Calculated properties

Crystal  Case  Method  Shortest Al–Ru bond length [Å]  Al-Ru bond length (max) [Å]  Lower end of the Al–Al bond-length range [Å]  Longest Al–Al bond length [Å]  r(Al_surf–Ti_ads) [Å]
bare, unpassivated (110) RuAl  surface Al atom (bonded to 6 Ru and 3 Al, and to Ti of the adsorbate; level with the adsorbate-free surface's top heavy atom) beside intact adsorbed Ti(NMe2)4, areal coverage of 1.00 per square nanometer  r2SCAN+rVV10  2.57  2.64  2.89  2.98  3.01